Computed values

With DFT (PBEsol), we obtain for the (10$\bar{1}$0) surface of MgAg (R$\bar{3}$m, rhombohedral) (film 5.2 angstroms in thickness) (remark: doubtful) a density of states within about 0.2 eV of the Fermi level of 0.430 states/eV per atom.
Calculations on ordered PtSi$_{0.5}$Ge$_{0.5}$ (Pmc2$_1$, orthorhombic) with DFT (PBEsol) yield a volume of 15.6 Å³ per atom.
Calculations on Ge substituting for Al (site 2 of 2) in InGa4Al2Sb7 (P1) (1 in 4) with DFT (PBE) yield a theoretical gap between filled and empty levels of 0.000 eV.
Calculations on a free-standing 2D crystal of WMoS$_2$Te$_2$ (Cm, monoclinic) (layer count 1) with HSE06@PBE yield a theoretical smallest direct gap of 1.739 eV.
With PET-MAD-S 1.6 (machine-learned potential), we obtain for YHfCoNi (Pmc2$_1$, orthorhombic) a volume of 17.6 Å³ per atom.
Calculations on Ba$_2$OS (R$\bar{3}$m, rhombohedral) with PBE+D3(BJ) yield a volume of 26.4 Å³ per atom.
With DFT-LDA, we obtain for a free-standing 2D crystal of BiSbTe$_3$ (in-plane strain ε$_{xx}$ = ε$_{yy}$ = +3%) an electron affinity of 5.05 eV.
Calculations on CaSn$_3$Se$_3$S (Pm$\bar{3}$m, cubic) with MACE-MPA-0+D3(BJ) (machine-learned potential) (remark: doubtful: the cell and its end members may not have kept one structure) yield an energy of mixing from CaSn3Se4 and CaSn3S4 in the Pm-3m structure of 7.434 meV/atom.
Calculations on HfWC (P3m1, trigonal) with SevenNet-l3i5 (machine-learned potential) yield a shear modulus (Hill average) of 84.02 GPa, a Young's modulus (Hill average) of 226.3 GPa, an elastic constant C11 of 353.9 GPa, an elastic constant C12 of 167.3 GPa, an elastic constant C13 of 201.7 GPa and an elastic constant C33 of 366.4 GPa.
Calculations on the (100) surface of ordered Ga$_{0.2}$Al$_{0.8}$P (I$\bar{4}$, tetragonal) (film 8.7 angstroms in thickness) with HSE06@PBE yield an ionization potential of 5.98 eV.
With mBJ, we obtain for CsKO (F$\bar{4}$3m, cubic) a theoretical widest gap near the Fermi level of 4.236 eV and a theoretical gap between filled and empty levels of 4.236 eV.
With SevenNet-0 (machine-learned potential), we obtain for the (10$\bar{1}$0) surface of cobalt aluminide (R$\bar{3}$m, rhombohedral) (film 5.5 angstroms in thickness) a surface energy of 1.93 J/m².
Calculations on neutral lithium on the silicon site (Li$_{\mathrm{Si}}$) in lithium metasilicate (Cmc2$_1$, orthorhombic) (simulation box of 48 atoms) with LAK yield a net spin moment of the cell of 3 μB and a largest spin moment on one atom of 1.019 μB.
Calculations on Hf$_2$TiCN$_2$ (Imm2, orthorhombic) with SevenNet-l3i5 (machine-learned potential) (remark: without LO-TO splitting) yield a top optical phonon of 601 cm⁻¹.
Calculations on the (111) surface of fcc ruthenium metal (film 4.4 angstroms in thickness) with DFT (r2SCAN) yield a density of states within about 0.2 eV of the Fermi level of 1.351 states/eV per atom.
Calculations on Hf5WMo2N8 (Pm) with DFT (r2SCAN) yield a theoretical band gap of 0.00 eV.
Calculations on ordered Mg$_{0.5}$Cd$_{0.5}$S (R$\bar{3}$m, rhombohedral) with DFT (r2SCAN) yield a lattice constant a of 3.772 Å, a lattice constant c of 18.50 Å, a density of 4.390 g/cm³, a mean distance to the nearest neighbour of 2.645 Å and a shortest distance between two atoms of 2.621 Å.
Calculations on the (11-20) surface of InGaP2 (P3m1) (8.0 Å film) with r2SCAN+D3(BJ) yield an electron affinity of 3.68 eV.
Calculations on 2H-tin(IV) sulfide with vdW-DF-cx (remark: doubtful: it includes the strain energy of another functional's geometry) yield an energy of formation of -0.55 eV per atom. As measured, it has a formation enthalpy of -40 kcal/mol (298 K).
With DFT (PBEsol), we obtain for the (100) surface of Sc$_2$InN$_3$ (C2/m, monoclinic) (film 9.6 angstroms in thickness) a surface energy of 2.20 J/m².
Calculations on YScTa$_2$O$_8$ (P2, monoclinic) with SevenNet-0+D3(BJ) (machine-learned potential) yield a volume of 12.3 Å³ per atom.
Calculations on the (100) surface of LaPt$_2$GeSi (P4/nmm, tetragonal) (film 4.4 angstroms in thickness) with PW91 (remark: doubtful: it includes the strain energy of another functional's geometry) yield a surface energy of 1.19 J/m².
Calculations on a bismuth-on-titanium substitution (Bi$_{\mathrm{Ti}}$) in rock-salt titanium mononitride (Fm$\bar{3}$m, cubic) (substitution level 1/16) with DFT (PBE) yield a substitution energy of 8.85 eV.
With DFT-LDA, we obtain for the (10$\bar{1}$0) surface of wurtzite cadmium(II) sulfide (P6$_3$mc, hexagonal) (film 14.6 angstroms in thickness) a surface energy of 0.53 J/m².
Calculations on a neutral Ni vacancy in NiO (Fm-3m) (32-atom cell) with DFT (PBEsol) (remark: doubtful) yield a net spin moment of the cell of 11.98 μB and a largest spin moment on one atom of 0.812 μB.
Calculations on a neutral interstitial hydrogen atom (H$_{\mathrm{i}}$) in AlBN$_2$ (Pmc2$_1$, orthorhombic) (simulation box of 64 atoms) with HSE06@PBE yield a theoretical widest gap near the Fermi level of 3.117 eV, a theoretical gap between filled and empty levels of 1.954 eV, a net spin moment of the cell of 1 μB and a largest spin moment on one atom of 0.111 μB.
Calculations on the (11$\bar{2}$0) surface of In$_2$GaTe$_2$Se (P3m1, trigonal) (film 6.3 angstroms in thickness) with DFT (r2SCAN) yield a density of states within about 0.2 eV of the Fermi level of 0.183 states/eV per atom.
With DFT (PBE), we obtain for the (010) surface of IrWO5 (Amm2) (9.8 Å film) a density of states within about 0.2 eV of the Fermi level of 0.269 states/eV per atom.
With DFT (PBEsol), we obtain for RbNaClI (P4mm, tetragonal) a volume of 36.8 Å³ per atom.
With vdW-DF, we obtain for Sn$_7$S$_2$Se$_5$ (C2/m, monoclinic) a volume of 29.7 Å³ per atom.
With MACE-MPA-0+D3(BJ) (machine-learned potential), we obtain for MgZnAl$_4$O$_8$ (F$\bar{4}$3m, cubic) a bulk modulus of 204 GPa.
Calculations on a free-standing 2D crystal of NbWS$_4$ (Cm, monoclinic) (2-layer-thick film) with PBE+D3(BJ) yield a mean distance to the nearest neighbour of 2.419 Å, a height between the outermost atoms of 9.076 Å and a mean spacing of the layers of 5.918 Å.